Calculated properties

Within PBE+D3(BJ), a neutral bromine antisite on the arsenic site (3-fold site) in Sb4As3Br3 (space group P-1, triclinic) (40-atom host supercell) is found to have a mean outward shift of the defect site's first shell of neighbours of 0.293 Å and a largest shift of a host atom of 0.357 Å. Ti2CuAl (space group Pmmm, No. 47) was studied in PBEsol, where its lowest optical phonon at the zone centre (negative if imaginary) equals 158.3 cm⁻¹. Within PBEsol, the (100) surface of GeSiO4 (space group Cmmm) (6.1 Å film) is found to have a mean distance to the nearest neighbour of 1.742 Å, a distance between the film's outermost nuclei of 5.800 Å and a shortest distance between two atoms of 1.661 Å. A (111) film of Rb2S (about 9 Å thick) was studied in HSE06@PBE, where its electron affinity equals 1.04 eV. Within PBE+D3(BJ), the AlPO4 (001) surface (space group P21, No. 4) (9.0-Å-thick slab) is found to have a surface energy of 1.08 J/m². Within PET-OMat-S (machine-learned potential), Fe3CoPdNi (space group Amm2) is found to have a lowest optical phonon at the zone centre (negative if imaginary) of 154.5 cm⁻¹. Cl substituting for Te (site 1 of 3) in a sheet of BiSb3S3Te3 (1 in 6) was studied in PBE, where its calculated widest gap near the Fermi level equals 0.662 eV and its calculated gap between filled and empty levels equals 0.000 eV. Within PBE, Si2CGe (space group Cm) (under +2% of biaxial strain in the (10-10) plane (on the ordered crystal's own axes)) is found to have a lattice constant a of 5.891 Å, a lattice constant b of 3.535 Å and a lattice constant c of 6.099 Å.